Computed values

Sn2Cd2Mg2Se5S (Cm, #8) by PET-OMat-S (machine-learned potential) → shear modulus (Hill average) 24.28 GPa, Young's modulus (Hill average) 63.45 GPa, highest zone-centre vibration of the computed cell 240.0 cm⁻¹, energy of mixing from MgCdSnS3 and MgCdSnSe3 in the P3m1 structure 1.387 meV/atom, Poisson's ratio (Hill average) 0.307, longitudinal speed of sound in a polycrystal 3.997 km/s